According to DFT (r2SCAN), BN (P63mc) (wurtzite structure, in shear on (10-10) along [-12-10], other stresses relaxed) (remark: this method missed its lab check) has a theoretical strength in shear τth (first local maximum of the Cauchy stress) of 70.7 GPa and an ideal-strength-to-shear-modulus ratio of 0.168.
According to DLPNO-CCSD(T)/CBS//B3LYP-D4 plus ωB97M-V/SMD solvation, the breaking of the Si-O bond in a cluster model of SiO2, Si(OH)2F-OSiH3, on reaction with HF in the aqueous phase (with 2 extra explicit water molecules and 1 M etchant, via an associative route) (remark: this method missed its lab check) has a free energy of the pre-reaction complex with respect to the isolated reactants at 25 °C of 22.2 kJ/mol, a ΔG(separated reactants → TS1) for Si-F formation with 2 H transfers at 25 °C of 58.1 kJ/mol, a G(first intermediate, adduct) − G(separated reactants) at 25 °C of 40.1 kJ/mol, a ΔG‡(TS2, H transfer) measured from the separated reactants at 25 °C of 44.5 kJ/mol, a relative free energy at 25 °C of the adduct formed as the second intermediate, with the sum of the isolated reactants set to zero of 41.2 kJ/mol and a free energy at 25 °C of the third activated complex (cleavage of the Si-O bond) with the separated reactants taken as zero of 40.4 kJ/mol.
According to hybrid DFT (HSE06), the Al(Si)–Sn(Si) center in quartz (SiO2) (P3221) (charge +1, spin 1, about C1 symmetry, nucleus: O with 1 Al at 1.81 Å and 1 Sn at 2.05 Å, with the most spin) (remark: HSE06, which gave the structure, may spread the hole too far) has a ¹⁷O isotropic hyperfine coupling constant of -23.3 MHz, a ¹⁷O anisotropic HFCC A_aniso (A∥ = A_iso + 2A_aniso) of -64.9 MHz, a ¹⁷O nuclear quadrupole coupling e²Qq/h of -14.1 MHz, an EFG asymmetry parameter η of 0.48, a Voronoi atomic spin population ρ of 0.889 electrons and a s-projected spin magnetization within the atom's PAW sphere of 0.012 electrons.
According to harmonic transition-state theory on optB88-vdW//rev-vdW-DF2, CH3* dissociation to CH2* and H* on Mo/Si-terminated t-MoSi2(110) (remark: the same calculation in rev-vdW-DF2 missed its lab check on barriers) has a log10 of the forward rate coefficient in s⁻¹ at 200 °C of 8.7, a log10 of the forward rate coefficient in s⁻¹ at 300 °C of 9.5, a log10 of the forward rate coefficient in s⁻¹ at 400 °C of 10.0 and a log₁₀(k_−1/s⁻¹), reverse step, per site with θ = 1 for each reacting adsorbate, T = 300 °C of 7.8.
At the DFT (LDA) level, wurtzite GaN co-doped with Li (4.17% of cation sites) and P (4.17% of cation sites) (zero stress, one Ga44Li2P2N48 SQS supercell, coherent switching path through the planar layered-hexagonal structure) (remark: not checked against measurements) shows a switching barrier Eb of 449.4 meV per formula unit, a ΔE between final and initial polarization states, E_final − E_initial, with dopants kept on their original sites of 2.2 meV per formula unit and a spontaneous polarization Ps (half the switched charge along c) of 137.9 μC/cm2.
According to r2SCAN-D4/SMD//B3LYP-D4, the aqueous-phase reaction of Si(OH)3-OH with F⁻ that breaks the Si–O bond (1 M etchant, no further explicit water, associative path) (remark: this method missed its lab check; with so few waters the separated reactants lie too high, so the etchant seems too reactive) has a free energy of the pre-reaction complex with respect to the isolated reactants at 25 °C of -49.3 kJ/mol, a ΔG_TS1 relative to the sum of the isolated reactants (Si–F bond making, T = 25 °C) of -29.7 kJ/mol, a ΔG of the adduct intermediate with respect to the separate reactants at 25 °C of -53.1 kJ/mol, a free energy of the second transition state (Si–O bond breaking and hydrogen transfer) with respect to the isolated reactants at 25 °C of 5.1 kJ/mol and a free energy of the product complex with respect to the isolated reactants at 25 °C of -49.3 kJ/mol.
At the DFT (r2SCAN) level, B diffusion along the Σ9 (114)[1-10] symmetric tilt grain boundary in fcc Rh (remark: this method missed its lab check) shows an E_segr vs the solute in its ground-state site in bulk Rh (<0 = bound) of -0.61 eV.
According to LAK on r2SCAN geometries, an In atom (bonded to 5 O; to 6 O without the defect; 2.43 Å from the defect) at an O vacancy (charge +2; the missing O was bonded to 2 In and 2 Zn; nearest metals Zn at 2.1 Å, Zn at 2.3 Å, In at 2.4 Å, In at 2.4 Å and Zn at 2.8 Å) in amorphous In-Zn-O with In:Zn = 1:2 (remark: such values missed their lab check, which had only other elements; a learned potential made the glass; includes a lasting rearrangement of the glass) has a ¹¹⁵In NMR quadrupolar coupling parameter C_Q of 181 MHz.
At the r2SCAN+rVV10 level, (La, P):Hf0.5Zr0.5O2, antipolar orthorhombic Pbca, La/(all cations) = 6.25%, P/(all cations) = 6.25% (0 GPa, Hf14Zr14La2P2O64 quasirandom supercell, single configuration) shows a La effective coordination number of 6.8, an average bond length lav of La of 2.409 Å, a Hf effective coordination number of 6.5, an average bond length lav of Hf of 2.123 Å, a Zr effective coordination number of 6.5 and an average bond length lav of Zr of 2.145 Å.
According to r2SCAN+rVV10, Si0.5Ge0.5(100)(2×1) with one H on each dimer atom and 3.3 HF per nm² adsorbed onto it (1.23 nm² supercell) (remark: a rebuilt layer, which a real surface needn't reach; one random arrangement of the alloy) has an average Bader charge on added H atoms coordinated to 1 Si of -0.67 e and a ⟨d(H–Si)⟩ for added H bonded to 1 Si of 1.485 Å.
According to r2SCAN with a full core hole, an O atom (neighbours Zn at 2.10 Å (which has 5 O), In at 2.20 Å (5 O), In at 2.27 Å (5 O), In at 2.33 Å (6 O); 2.66 Å from the defect) at an O vacancy (charge +2; the missing O was bonded to 2 In and 2 Zn; nearest metals Zn at 2.5 Å, Zn at 2.5 Å, In at 2.5 Å, In at 3.0 Å and Zn at 3.1 Å) in amorphous multicomponent oxide with In, Ga and Zn cations in a mole ratio of 2:1:3 (broadened by 1 eV, energy scale aligned to the experimental peak of ZnO) (remark: such values missed their lab check; a learned potential made the glass) has an oxygen K-edge XAS onset (0.25 Mb cross-section threshold) of 531.23 eV, a center of mass of the O K-edge XAS spectrum between 528 and 548 eV of 537.88 eV, an oxygen K-edge absorption peak energy (1st of 3 peaks) of 533.0 eV, an O K-edge XAS peak position (peak 2 of 3) of 538.3 eV and an O K-edge photoabsorption peak location (no. 3 of 3) of 546.8 eV.
According to DD-PBE0 on HSE06 geometries, the O(C)–Ti(Si) center in 4H-SiC (P63mc) (4H polytype, charge +1, spin 1/2, on the hexagonal site of C and the quasi-cubic site of Si, about Cs symmetry, nucleus: Si with 4 C at 1.85 to 1.91 Å, 3.23 Å from the atom with the most spin, mean of 2 alike) (remark: the isotropic part lacks core polarization) has an A_iso(²⁹Si) of -13.1 MHz and a ²⁹Si anisotropic hyperfine parameter b (with A∥ = a + 2b) of -0.70 MHz.
At the DFT (r2SCAN) level, an O atom (of a hydroxyl; neighbours Ga at 1.93 Å (which has 5 O), Zn at 2.02 Å (5 O), Zn at 2.14 Å (4 O); H at 0.983 Å; 0.98 Å from the defect) at interstitial H (charge +1; as a hydroxyl; nearest metals Zn at 2.3 Å, Ga at 2.6 Å, Ga at 2.6 Å, Zn at 2.6 Å and Zn at 2.7 Å) in amorphous Ga-Zn-O with Ga:Zn = 1:1 (remark: such values missed their lab check; a learned potential made the glass) shows a C_Q(¹⁷O) of -5.44 MHz and an EFG asymmetry parameter η of 0.47.
According to HSEsol, Al on Si's site next to interstitial H in Si2N2O (Cmc21) (in its lowest form at each charge) (remark: not checked against measurements) has a lowest principal value of the force dipole tensor at defect charge q = 0 (positive when it dilates the crystal) of 1.1 eV, a median of the three elastic dipole tensor eigenvalues for the defect with charge 0 (positive when the crystal tends to expand) of 4.0 eV and a P1 in the 0 charge state (elastic dipole principal values ordered P1 ≥ P2 ≥ P3, positive for dilatation of the crystal) of 5.8 eV.
At the DD-PBE0 on HSE06 geometries level, the In(Hf)–Li(i) center in monoclinic HfO2 (P21/c) (charge +1, spin 1/2, about C1 symmetry, nucleus: O with 3 Hf at 2.13 to 2.16 Å and 1 O at 2.33 Å, with the most spin) shows a ¹⁷O isotropic hyperfine coupling constant of -50.3 MHz, a ¹⁷O anisotropic HFCC A_aniso (A∥ = A_iso + 2A_aniso) of -76.6 MHz, a ¹⁷O nuclear quadrupole coupling e²Qq/h of -7.99 MHz and a Voronoi atomic spin population ρ of 0.479 electrons.
At the r2SCAN+rVV10 with HSE06 band edges level, the point defect Cu(Bi) in monoclinic BiSbTe3 (P2/m) (ordered alloy, chemical potentials referenced to the elemental phases) (remark: an unsure finite-size correction; not checked against measurements) shows a formation energy with the Fermi level at midgap of 0.72 eV and a most stable charge state with the Fermi level at midgap of -2 e.
According to r2SCAN-D4//ωB97X-D3(BJ), Ga(C2H5)3 + GeH4 → GaH(C2H5)2 + GeH3CH2CH3 (gas-phase ligand exchange) (remark: not checked against measurements) has a ΔH_rxn at 298 K of 0.6 kJ/mol.
At the RPBE//rev-vdW-DF2 level, the reaction CO* → C* + O* on Mo(110) precovered with 2.3 acac per nm² (1.75 nm² cell, acac: acetylacetonate) (remark: the layer has a lower arrangement that the search missed) shows an activation energy from the adsorbed reactant of 1.06 eV and a reverse reaction barrier with respect to separately adsorbed products of 2.45 eV.
According to r2SCAN+rVV10, one He atom in vitreous LaAlO3 (at one cell's bottleneck, in a ring of 3 Al, 1 La and 4 O atoms, centred 2.04 Å from the nearest atom of the undisturbed glass, closest contact He to O 2.20 Å) (remark: not checked against measurements; a learned potential made the glass) has a permeation barrier (highest point on the lowest-barrier path through the glass, relative to the free gas) of 1.08 eV and a zero-point vibrational energy correction to the permeation barrier height of 0.08 eV.
At the hybrid DFT (HSE06) level, the N(As)–Si(Ga) center in zinc-blende GaAs (F-43m) (charge 0, spin 1/2, about Cs symmetry, nucleus: N with 1 Si at 1.83 Å and 3 Ga at 2.14 to 2.16 Å, part of the defect, 1.83 Å from the atom with the most spin) (remark: this charge is never the stable one; probably depends on the cell's size) shows a p-orbital spin population in the atom's PAW sphere of -0.006 electrons.
At the RPBE level, the C(i)–V(Al) center in orthorhombic ZrAl (Cmcm) (in a hole beside the vacant site) (remark: not checked against measurements) shows a formation energy relative to that of off-center C on Al's site of -0.11 eV, a formation energy relative to the most stable C site in the extreme Zr-rich limit, where a native defect has zero formation energy of 1.28 eV, a formation energy relative to the most stable C site in the extreme Al-rich limit, where a native defect has zero formation energy of 2.47 eV and a formation energy above that of the most favorable C site, for chemical potentials at the middle of their allowed range of 1.88 eV.
At the rev-vdW-DF2 level, an ordered monolayer of the amine C10H6F17N (R-NH2 → RNH2*, R = 1H,1H,2H,2H-perfluorodecyl) on bare rutile TiO2(110) (3.49 molecules per nm², 2 per cell) (remark: this kind of calculation missed its lab check; sensitive to the slab's thickness; such tilts were far too large) shows a mean polar angle of the tail axes w.r.t. the surface normal of 28 degrees.
According to DFT-PBEsol, diffusion of the Si vacancy along the coincidence interface of Si-terminated CoSi2(111) with Ti(0001) (matched at 7:12 surface cells, rotated by 10.9°, Ti strained by -2.2% and -2.2%) (remark: the same calculation in r2SCAN missed its lab check; an idealized interface; metastable, as the host can rebuild around the defect; not relaxed in its magnetic state; the interface was relaxed in a higher electronic state) has a defect segregation energy with respect to bulk CoSi2 (negative = bound) of -0.66 eV.
According to DFT (LDA), tetragonal (P42/nmc) ZrO2 with Ca on 6.25% of the cation sites and Mo on 6.25% of the cation sites (stress-free, one quasi-random Zr28Ca2Mo2O64 cell) (remark: not checked against measurements) has a pseudocubic short-axis length of 5.038 Å, a middle pseudocubic lattice parameter of 5.084 Å and a largest pseudocubic lattice parameter of 5.098 Å.